Calculated properties

Cl monomer on bare MgO(100) | r2SCAN+rVV10 (remark: not checked against measurements) | atomic adsorption energy with respect to the isolated atom (negative means binding): -1.504 eV
Cl transfer to the surface (AlCl3* → AlCl2* + Cl*) on the Al-terminated Al3Ti(110) slab with a preadsorbed I layer of 6.4 atoms nm⁻², 1.4 nm² cell | harmonic transition-state theory on optB88-vdW//rev-vdW-DF2 (remark: the same calculation in rev-vdW-DF2 missed its lab check on clean surfaces' barriers; the layer has a lower arrangement that the search missed; the saddle has no imaginary mode on a rigid slab; getting through the layer probably has a higher barrier; the saddle is mainly another motion than the bond's breaking; may be too fast, as any rise to the separated fragments isn't counted) | decadic logarithm of the reactive sticking coefficient at 300 °C in the absence of blocking by the layer: -11.2
Ge(100)-(2×1):H, one H per surface dimer atom, reaction Ge-H* + InMe3 → Ge-Me* + InHMe2 (ligand's swap with surface hydrogen), 1.28 nm² cell | RPBE//r2SCAN+rVV10 (remark: not checked against measurements) | adsorption energy before reaction, E(adsorbed) − E(separated): 0.34 eV | net reaction energy including product desorption, from separated reactants to separated products: 0.01 eV | energy of reaction from isolated reactants to adsorbed products, before any product desorbs: 0.56 eV | desorption energy E_des (gaseous product): -0.55 eV
pseudomorphic Al0.25Ga0.75N layer on a GaN(0001) substrate, Ga atom (bonded to 3 N at 1.93 to 1.94 Å; 2.0 Å from the defect's centre; 1.6 Å into the Al0.25Ga0.75N from the interface at the Ga face (0001) of GaN) at an N vacancy (charge +1; 1.0 Å into the Al0.25Ga0.75N from the interface at the Ga face (0001) of GaN) in a stack | HSE06 ΔSCF (remark: atoms' shifts narrowly missed their lab check; one small model of the interface; the alloy is an ordered stand-in; includes this model's interface dipole) | ΔEB(Ga 2p) with respect to the mean EB inside the GaN without the defect: 0.75 eV
amorphous ternary oxide containing gallium and zinc in a mole ratio of 1 to 5, H atom (of a hydroxyl; nearest O at 1.017 and 1.50 Å; its O has Zn at 2.02 Å (which has 4 O), Zn at 2.06 Å (4 O), Zn at 2.07 Å (2 O)) at interstitial H (charge -1; as a hydroxyl; nearest metals Zn at 2.5 Å, Zn at 2.5 Å, Zn at 2.6 Å, Zn at 2.6 Å and Zn at 2.9 Å) | LAK on r2SCAN geometries (remark: such values missed their lab check, which had only other elements; a learned potential made the glass; it may ionize in a larger cell; metals trap two of the electrons, and in HSE06 such forms are almost never as stable as charge +1; includes a lasting rearrangement of the glass) | ²H NMR quadrupolar coupling parameter C_Q: 0.152 MHz | asymmetry parameter η of the electric field gradient tensor: 0.05
reaction Ni(dmap)2* → Ni(dmap)* + dmap* on Ni/Si-terminated NiSi(111) precovered with 3.9 CH3 per nm², 1.54 nm² cell, dmap: 1-dimethylamino-2-propoxide | r2SCAN+rVV10//rev-vdW-DF2 (remark: the same calculation in rev-vdW-DF2 missed its lab check on clean surfaces' barriers; a bond is so stretched that an adsorbate may be little more than its pieces; the barrier may be far too high, as the path may not begin at the reactant's lowest pose; the saddle has no imaginary mode on a rigid slab; the layer rearranges into a higher form than its reference, and a lower one may exist; DFT didn't follow the whole path) | Ea from the adsorbed reactant: 2.46 eV
substrate-free HfO2 film with a thickness of 6 cation layers, cut parallel to the (100) plane of the polar Pca21 crystal, polar axis c, with 2 HCl taken up on each face per 25 Å² cell | LDA on r2SCAN+rVV10 geometries (remark: not checked against measurements; the bare film is only metastable) | binding energy per adsorbed HCl relative to the pristine film (negative for favorable binding): -1.779 eV
bare β-Si3N4(0001), surface N atom (bonded to 2 Si, and to Pt of the adsorbate; 0.3 Å below the adsorbate-free surface's top heavy atom) beside reacted Pt(MeCp)Me3 (split into C9H15Pt (on N and Si) and H (on N)), coverage 0.67 per nm² | HSE06 ΔSCF on r2SCAN+rVV10 geometries (remark: its lab check passed, but had no case like this; the surface is metastable, as it has a lower form; other products may be lower) | BE(N 1s) relative to E_vac of the surface prior to adsorption (single-line experimental calibration): 401.74 eV | N 1s binding energy shift relative to the substrate peak: -0.91 eV